Simulation summary

1. the second transition state in the aqueous cleavage of the Sn-O bond of Sn(OH)3-OSn(OH)3 (a cluster model of SnO2) by Cl⁻, 3 further explicit waters, etchant at 1 mol/L, a path on which the metal first binds the new group; at this point: Sn-O breaks: ωB97M-V/SMD//B3LYP-D4 Wiberg bond index (WBI) for the Sn-O bond to the departing group 0.04, intrinsic atomic orbital partial charge on the central tin atom 1.85 e, IAO partial charge of the leaving oxygen atom -0.91 e
2. fourth transition state in the aqueous cleavage of the Sn-O bond of Sn(CH3)(OH)2-OSn(OH)2CH3 (a cluster model of a tin-oxo resist) by HF2⁻, 3 further explicit waters, etchant at 1 mol/L, a path on which the metal first binds the new group; at this point: Sn-O breaks: ωB97M-V/SMD//B3LYP-D4 Wiberg bond index (WBI) for the Sn-O bond to the departing group 0.10, intrinsic atomic orbital partial charge on the central tin atom 1.88 e, IAO partial charge of the leaving oxygen atom -0.91 e
3. second intermediate in the aqueous cleavage of the Sn-O bond of Sn(OH)3-OZn(OH)(H2O)2 (a cluster model of an oxide of In, Ga, Zn or Sn, such as IGZO or ITO) by HF with H3O⁺, 3 further explicit waters, etchant at 1 mol/L, its parts already together, a path on which the metal first binds the new group; at this point: with the bond whole and a new group other than water on the metal: ωB97M-V/SMD//B3LYP-D4 Wiberg bond index (WBI) for the Sn-O bond to the departing group 0.20, intrinsic atomic orbital partial charge on the central tin atom 1.98 e, IAO partial charge of the leaving oxygen atom -0.78 e, Sn-F Wiberg bond order (new bond) 0.47
4. the first intermediate in the aqueous cleavage of the Sn-O bond of Sn(OH)2F-OSn(OH)3 (a cluster model of SnO2) by HF with H3O⁺, 3 further explicit waters, etchant at 1 mol/L, its parts already together, a path on which the metal first binds the new group; at this point: with the bond whole and a new group other than water on the metal: ωB97M-V/SMD//B3LYP-D4 Wiberg bond index (WBI) for the Sn-O bond to the departing group 0.42, intrinsic atomic orbital partial charge on the central tin atom 2.08 e, IAO partial charge of the leaving oxygen atom -0.85 e
5. first transition state in the aqueous cleavage of the Sn-O bond of Sn(OH)3-OIn(OH)2(H2O) (a cluster model of an oxide of In, Ga, Zn or Sn, such as IGZO or ITO) by F⁻, 3 further explicit waters, etchant at 1 mol/L, a path on which the metal first binds the new group; at this point: Sn-F forms: ωB97M-V/SMD//B3LYP-D4 Wiberg bond index (WBI) for the Sn-O bond to the departing group 0.40, intrinsic atomic orbital partial charge on the central tin atom 1.95 e, IAO partial charge of the leaving oxygen atom -0.89 e, Sn-F Wiberg bond order (forming bond) 0.09
6. second transition state in the aqueous cleavage of the Sn-O bond of Sn(OH)3-OIn(OH)2(H2O) (a cluster model of an oxide of In, Ga, Zn or Sn, such as IGZO or ITO) by F⁻, 3 further explicit waters, etchant at 1 mol/L, a path on which the metal first binds the new group; at this point: Sn-O breaks: ωB97M-V/SMD//B3LYP-D4 Wiberg bond index (WBI) for the Sn-O bond to the departing group 0.06, intrinsic atomic orbital partial charge on the central tin atom 1.97 e, IAO partial charge of the leaving oxygen atom -0.94 e
7. first transition state in the aqueous cleavage of the Sn-O bond of Sn(OH)3-OGa(OH)2(H2O) (a cluster model of an oxide of In, Ga, Zn or Sn, such as IGZO or ITO) by HF2⁻, 3 further explicit waters, etchant at 1 mol/L, a path on which the metal first binds the new group; at this point: Sn-F forms: ωB97M-V/SMD//B3LYP-D4 Wiberg bond index (WBI) for the Sn-O bond to the departing group 0.42, intrinsic atomic orbital partial charge on the central tin atom 1.98 e, IAO partial charge of the leaving oxygen atom -0.85 e, Sn-F Wiberg bond order (forming bond) 0.07
8. the second intermediate in the aqueous cleavage of the Sn-O bond of Sn(OH)3-OSi(OH)3 (a cluster model of a silicate of Sn) by HF with H3O⁺, 3 further explicit waters, etchant at 1 mol/L, its parts already together, a path on which the metal first binds the new group; at this point: with the bond whole and a new group other than water on the metal: ωB97M-V/SMD//B3LYP-D4 Wiberg bond index (WBI) for the Sn-O bond to the departing group 0.32, intrinsic atomic orbital partial charge on the central tin atom 2.03 e, IAO partial charge of the leaving oxygen atom -0.87 e, Sn-F Wiberg bond order (new bond) 0.50
9. Sn(OH)3-OIn(OH)2(H2O) in an aqueous medium, before any attack on the bond shown by the dash: ωB97M-V/SMD//B3LYP-D4 Wiberg bond index (WBI) for the Sn-O bond to the departing group 0.81, intrinsic atomic orbital partial charge on the central tin atom 2.01 e, IAO partial charge of the leaving oxygen atom -1.06 e, HOMO energy -10.721 eV, LUMO eigenvalue (state may have diffuse character) -0.364 eV
10. third intermediate in the aqueous cleavage of the Sn-O bond of Sn(OH)3-OGa(OH)2(H2O) (a cluster model of an oxide of In, Ga, Zn or Sn, such as IGZO or ITO) by H3PO4, 3 further explicit waters, etchant at 1 mol/L, a path on which the metal first binds the new group; at this point: with the bond whole and a new group other than water on the metal: ωB97M-V/SMD//B3LYP-D4 Wiberg bond index (WBI) for the Sn-O bond to the departing group 0.35, intrinsic atomic orbital partial charge on the central tin atom 1.96 e, IAO partial charge of the leaving oxygen atom -0.83 e
11. third transition state in the aqueous cleavage of the Sn-O bond of Sn(CH3)(OH)2-OSn(OH)2CH3 (a cluster model of a tin-oxo resist) by H2PO4⁻, 3 further explicit waters, etchant at 1 mol/L, a path on which the metal first binds the new group; at this point: Sn-O breaks: ωB97M-V/SMD//B3LYP-D4 Wiberg bond index (WBI) for the Sn-O bond to the departing group 0.05, intrinsic atomic orbital partial charge on the central tin atom 1.84 e, IAO partial charge of the leaving oxygen atom -0.93 e
12. intermediate in the aqueous cleavage of the Sn-O bond of Sn(OH)3-OGa(OH)2(H2O) (a cluster model of an oxide of In, Ga, Zn or Sn, such as IGZO or ITO) by HF2⁻, 3 further explicit waters, etchant at 1 mol/L, a path on which the metal first binds the new group; at this point: with the bond whole and a new group other than water on the metal: ωB97M-V/SMD//B3LYP-D4 Wiberg bond index (WBI) for the Sn-O bond to the departing group 0.37, intrinsic atomic orbital partial charge on the central tin atom 1.99 e, IAO partial charge of the leaving oxygen atom -0.85 e, Sn-F Wiberg bond order (new bond) 0.45